Simulation summary

- amorphous 3:2:1 indium-gallium-zinc oxide, Ga atom (bonded to 4 O; 3.32 Å from the defect) at interstitial H (charge -1; as H on metal; nearest metals In at 1.9 Å, In at 1.9 Å, Zn at 2.3 Å, In at 2.7 Å and Ga at 3.3 Å): r²SCAN (remark: not checked against measurements; a learned potential made the glass; usually not the lowest form at this charge; without the cell's charged background, about 0.2 eV higher per unit of positive charge; with the core hole its sign may differ) Ga 1s binding energy shift in the initial-state approximation, relative to the Ga mean in the pristine film -0.08 eV, initial-state ΔBE(Ga 1s) vs. the same atom without the defect 0.08 eV
- orthorhombic Sb2Se3 (space group Pnma), platinum on the antimony site, Wyckoff 4c, CN = 6 (Se), d_avg = 2.95 Å, growth conditions minimizing the formation energy, with μ_Pt − μ_Pt(element) = -0.86 eV and μ_Sb − μ_Sb(element) = -0.37 eV: r2SCAN+rVV10 with HSE06 band edges (remark: not checked against measurements) ΔEf(q = -3) with the Fermi energy at the VBM 4.16 eV, defect formation energy at mid-gap 1.05 eV
- amorphous indium gallium oxide with an atomic In:Ga ratio of 1:1, O atom (bonded to 1 In and 2 Ga; 3.27 Å from the defect) at an O vacancy holding one H (charge +1; as H on metal; the missing O was bonded to 3 Ga; nearest metals Ga at 1.7 Å, Ga at 2.0 Å, Ga at 2.3 Å, Ga at 3.3 Å and In at 3.5 Å): r²SCAN (remark: such values missed their lab check; a learned potential made the glass) ¹⁷O quadrupole coupling C_Q (eQV_zz/h) 5.60 MHz, EFG tensor asymmetry 0.56
- surface-bound Mo(PF3)6 on (001)-oriented, Mo/N-terminated beta-phase Mo2N: detailed balance with unit sticking on r2SCAN+rVV10//rev-vdW-DF2 (remark: the same calculation in rev-vdW-DF2 missed its lab check on binding energies) log10 k_des (s⁻¹) at 200 °C 8.5, log10 k_des (s⁻¹) at 300 °C 9.9, log10 k_des (s⁻¹) at 400 °C 11.0
- H loss from SiH3CH3* to give SiH2CH3* and H* on the Si-terminated (112) facet of tetragonal-phase WSi2 already carrying 16.9 F adatoms per nm², lateral cell area: 1.24 nm²: r2SCAN+rVV10//rev-vdW-DF2 (remark: the same calculation in rev-vdW-DF2 missed its lab check on clean surfaces' barriers; the layer has a lower arrangement that the search missed; the surface itself rearranges; counts from the reactant's rearranged layer; the top may be too high, as its layer is in a higher form than the reactant's; may include a further rebuilding of the surface) TS energy vs. gas-phase reactant 1.38 eV
- amorphous In-Ga-Zn oxide (In:Ga:Zn = 1:4:1), O atom (neighbours Ga at 1.85 Å (which has 4 O), In at 2.06 Å (4 O), Zn at 2.06 Å (4 O); 3.37 Å from the defect) at an O vacancy (charge +2; the missing O was bonded to 1 In, 1 Ga and 1 Zn; nearest metals Ga at 2.0 Å, Zn at 2.3 Å, In at 2.8 Å, Ga at 3.1 Å and Zn at 3.1 Å), 1 eV broadening, energy scale calibrated to ZnO's measured peak: r2SCAN with a full core hole (remark: not checked against measurements; a learned potential made the glass; includes a lasting rearrangement of the glass) O K-edge σ_abs at peak 1 of 4 1.10 Mb, O K-edge XAS peak cross-section (peak 2 of 4) 0.76 Mb, O K-edge XANES peak cross-section (peak 3 of 4) 0.64 Mb, maximum cross-section of the 4th of 4 peaks in the O K-edge absorption spectrum 0.50 Mb
- gaseous SiH(NHMe), name: hydrido(methylamido)silicon: G0W0@ωB97X-D3(BJ)//ωB97X-D3(BJ) negative of the energy of occupied level 7 relative to vacuum, counted from the highest, degenerate levels grouped 17.7 eV
- amorphous indium zinc oxide with an atomic In:Zn ratio of 2:1, O atom (of a hydroxyl; neighbours Zn at 2.10 Å (which has 4 O), In at 2.15 Å (5 O), In at 2.23 Å (5 O); H at 1.016 and 2.27 Å; 1.02 Å from the defect) at two interstitial H from a split H2 (charge 0; as one H on metal and a hydroxyl; the metals nearest to either H are Zn at 1.8 Å, In at 2.0 Å, Zn at 2.5 Å, In at 2.6 Å and In at 2.6 Å): r2SCAN ΔSCF (remark: a learned potential made the glass) ΔBE(O 1s) relative to the O mean in the defect-free film 1.99 eV
- hydroxylated wurtzite ZnO(0001), with 5.6 bridging OH per nm², surface Zn atom (bonded to 3 O, and to Cl of the adsorbate; 1.3 Å below the adsorbate-free surface's top heavy atom; one of 2 alike) beside reacted TaCl5 (split into Cl4Ta (on O and Zn) and Cl (on Zn)), coverage 0.92 per nm²: PBEsol ΔSCF on r2SCAN+rVV10 geometries (remark: its lab check passed, but had no case like this; the slab has an unscreened polarization field; the slab's own field lowers the top's lines by roughly 0.2 eV against the substrate's; its calibration, in a metal, may not carry over; other products may be lower) EB(Zn 2p3/2) (adsorbate-free surface E_vac = 0, calibrated to one experimental line) 1024.31 eV
- amorphous gallium zinc oxide with an atomic Ga:Zn ratio of 1:5, O atom (bonded to 4 Zn; 3.81 Å from the defect) at an O vacancy (charge +2; the missing O was bonded to 1 Ga and 3 Zn; nearest metals Zn at 1.8 Å, Zn at 2.1 Å, Zn at 2.3 Å, Ga at 2.5 Å and Zn at 3.2 Å): r²SCAN (remark: not checked against measurements; a learned potential made the glass; without the cell's charged background, about 0.2 eV higher per unit of positive charge; with the core hole its sign may differ) O 1s binding energy shift in the initial-state approximation, relative to the O mean in the pristine film 0.12 eV, initial-state ΔBE(O 1s) vs. the same atom without the defect 0.13 eV
- gas-phase dissociative electron attachment e⁻ + TeH(NEt2) → Te(NEt2)⁻ + H: PBE0-D3(BJ)//ωB97X-D3(BJ) (remark: not checked against measurements) Eth (thermochemical, 0 K) 0.82 eV
- amorphous In-Zn oxide (In:Zn = 1:2), O atom (of a hydroxyl; neighbours Zn at 2.04 Å (which has 4 O), In at 2.17 Å (6 O), In at 2.24 Å (5 O); H at 0.979 Å; 0.98 Å from the defect) at interstitial H (charge +1; as a hydroxyl; nearest metals Zn at 2.5 Å, In at 2.5 Å, In at 2.7 Å, In at 2.7 Å and In at 2.8 Å), 1 eV broadening, energy scale calibrated to ZnO's measured peak: r2SCAN with a full core hole (remark: not checked against measurements; a learned potential made the glass) O K-edge σ_abs at peak 1 of 2 1.16 Mb, O K-edge XAS peak cross-section (peak 2 of 2) 1.22 Mb